Computed values

At the MACE-MPA-0 (machine-learned potential) level, orthorhombic WSi3C4 [Amm2, no. 38] (remark: without LO-TO splitting) shows a highest optical phonon frequency at Γ of 711 cm-1. At the PBEsol level, tetragonal Au2CdSiTe4 [I-42m, no. 121] (remark: without LO-TO splitting) shows a highest optical phonon frequency at Γ of 327 cm-1. According to Stillinger-Weber (force field), rhombohedral Hg5S2SeTe2 [R3m, no. 160] (remark: without LO-TO splitting) has a highest optical phonon frequency at Γ of 331 cm-1. According to PET-OMat-S (machine-learned potential), tetragonal MgHf2Au3 [P4/mmm, no. 123] (at 10 GPa) (remark: without LO-TO splitting) has a highest optical phonon frequency at Γ of 275 cm-1. At the r2SCAN level, L12 TiRh3 (-1.5% uniaxial strain along [111]) (remark: without LO-TO splitting) shows a highest optical phonon frequency at Γ of 233 cm-1. According to PBEsol, PbNb2O6 [C2/m] (remark: without LO-TO splitting) has a highest optical phonon frequency at Γ of 817 cm-1. According to HSE06, cubic ScMnNiPt [F-43m, no. 216] (on the lattice of ScMnRhPt) (remark: without LO-TO splitting) has a highest optical phonon frequency at Γ of 251 cm-1. At the PBEsol level, tetragonal NbTi5C3N3 [P4mm, no. 99] (remark: without LO-TO splitting) shows a highest optical phonon frequency at Γ of 660 cm-1.